crystal	symmetry	case	method	remark	substitution energy [eV]
PtAg5	P-6m2	Au substituting for Ag (site 2 of 3), 1 in 20	r2SCAN+SOC	doubtful: it includes the strain energy of another functional's geometry	-0.22
Cu2InBi2Se2O4	I4/mmm, no. 139	Ge dopant on an In site, sublattice concentration 1/4	r2SCAN+rVV10	-	1.31
Cd2HgZnTe4	R3m, no. 160	Ga dopant on a Hg site, sublattice concentration 1/4	r2SCAN+D3(BJ)	-	0.36
stishovite (silicon(IV) oxide)	P42/mnm, no. 136	Re dopant on a Si site, sublattice concentration 1/16	HSE	-	6.36
Ga2AsSb	P3m1	Al substituting for Ga (next to 4 Sb), 1 in 16	AM05	doubtful: it includes the strain energy of another functional's geometry	0.11
cubic niobium-three-tin	-	Ti dopant on a Sn site, sublattice concentration 1/8	PET-MAD-S 1.6 (machine-learned potential)	-	0.87
In3Te4	R-3m, no. 166	Au dopant on an In site (site 2 of 2), sublattice concentration 1/12	rev-vdW-DF2	doubtful: it includes the strain energy of another functional's geometry	1.07
Zr3V3C	Fd-3m, no. 227	Si dopant on a C site, sublattice concentration 1/4	PET-MAD-S 1.6 (machine-learned potential)	-	1.87
CsYIn2Br6	R3, no. 146	S dopant on a Br site (site 1 of 2), sublattice concentration 1/18	LDA	doubtful: it includes the strain energy of another functional's geometry	1.38
Bi2Sb2SeTe5	C2/m	Sn substituting for Bi, 1 in 6	r2SCAN+rVV10	-	0.33
Zr4AuIn3	P4/mmm, no. 123	Ta dopant on a Zr site (next to 8 In and 4 Zr), sublattice concentration 1/16	r2SCAN+SOC	doubtful: it includes the strain energy of another functional's geometry	1.38
A15 Ta3Au	-	Ag dopant on an Au site, sublattice concentration 1/8	GGA-PBEsol	-	1.15